Simulation summary

Within r²SCAN, the (110) face of WIr2Ga [P4/mmm] (d_slab = 6.0 Å) is found to have a specific surface energy of 2.7 J/m^2.
Within HISS, the (100) face of ScCuSSe [C2/m] (d_slab = 6.2 Å) (remark: doubtful: it includes the strain energy of another functional's geometry) is found to have a specific surface energy of 0.3 J/m^2.
The (110) face of TaIrZn2 [F-43m] (d_slab = 13.1 Å) was studied in r²SCAN+SOC (remark: doubtful: the cells may differ in a second way, such as a distortion that only some of them made, so their differences needn't come from the stated change), where its specific surface energy equals 2.0 J/m^2.
The (010) face of LaTaN2O [Pbcm] (d_slab = 11.2 Å) was studied in TM (remark: doubtful: it includes the strain energy of another functional's geometry), where its specific surface energy equals 1.5 J/m^2.
Within r²SCAN+SOC, the (001) surface of SrGeN2 [P21/c] (5.2 Å film) (remark: doubtful: it includes the strain energy of another functional's geometry) is found to have a specific surface energy of 1.3 J/m^2.
The (110) face of ScSbSe [P4/nmm] (d_slab = 13.4 Å) was studied in PET-OMat-S (machine-learned potential), where its specific surface energy equals 0.4 J/m^2.
Within optB88-vdW, the (110) surface of YScIrZn [F-43m] (7.1 Å film) (remark: doubtful: it includes the strain energy of another functional's geometry) is found to have a specific surface energy of 1.5 J/m^2.
Within PET-MAD-S 1.6 (machine-learned potential), the (110) face of SrRhAuGa2 [P4/nmm] (d_slab = 4.4 Å) is found to have a specific surface energy of 1.1 J/m^2.
The (101) face of Rh3Ni4 [I4/mmm] (d_slab = 7.8 Å) was studied in SevenNet-l3i5 (machine-learned potential), where its specific surface energy equals 2.3 J/m^2.
The (100) face of LaVNiP2 [I-4m2] (d_slab = 7.6 Å) was studied in vdW-DF (remark: doubtful: it includes the strain energy of another functional's geometry), where its specific surface energy equals 1.2 J/m^2.
The (110) face of antifluorite Mg2C (d_slab = 7.7 Å) was studied in r²SCAN, where its specific surface energy equals 1.5 J/m^2.
Within r²SCAN, the (10-10) face of Mg5Zn [R32] (d_slab = 4.6 Å) is found to have a specific surface energy of 0.8 J/m^2.